crystal; system; functional; remark; result
unsupported w-ZnO(0001) film (P6_3mc, 7 cation layers); 2×2 cell, with 2 × (OH⁻ added on the positive face and H⁺ added on the negative face), doped with 1 Ca for Zn per 36 Å² cell, dopants in the outermost cation layer at the polarization's negative face; r²SCAN+rVV10; not checked against measurements; solution energy (taking up rock-salt CaO and giving off wurtzite ZnO) 0.598 eV per Ca
substrate-free Hf0.5Zr0.5O2 film 6 cation layers thick, cut parallel to the (101) plane of the tetragonal P42/nmc crystal; indexed on a 3.6 × 3.6 × 5.2 Å cell, Hf and Zr in alternate planes, bare, doped with 1 Ca for Hf and 1 O vacancy per 45 Å² cell, dopants in the middle layers; r²SCAN+rVV10; "not checked against measurements; the doped film is only metastable; includes a rearrangement of a face"; "solution energy per Ca from rock-salt (B1) CaO, precipitating monoclinic HfO2 -0.012 eV per Ca; absolute change in vacuum-level offset upon doping 0.31 eV"